Computed values

Compound & Symmetry & System & Method & Result \\
\hline
monoclinic MgZn2Te3 & Cc & temperature: 300 & HSE06 hybrid DFT & phonon thermal conductivity along c at 300 K from Boltzmann transport calculations with the HSE06 hybrid functional 12.46 W/m-K \\
(031) orthorhombic Gd3Pt surface & Pnma & - & r2SCAN meta-GGA & E_surf 0.9 J/m2 \\
monoclinic Sc2(SeO3)2(SeO4) & P21/c & - & HSE06, on the structure from r2SCANh & optical dielectric constant ε_∞ calculated with HSE06 3.07 \\
Pd7Se2 & P21/c & - & DFT (PBEsol) & D_calc 10.88 g/cc; energy above the lowest-energy combination of other phases 10 meV atom⁻¹; N(E_F) 0.48 per eV per atom \\